Q: What does PET-OMat-S+D3(BJ) (machine-learned potential) give for Sc5Ga2N7 (R-3m) ((0001)-plane biaxial strain: +0.5%)?
A: The energy difference ΔE with respect to the unstrained lattice is 0.791 meV per atom and the avg. in-plane stress (+ = tension) is 2.341 GPa.

Q: What does revPBE give for LaNaOS (P4/nmm) (remark: doubtful)?
A: The harmonic average of the effective mass of holes over crystal directions is 0.827 mₑ.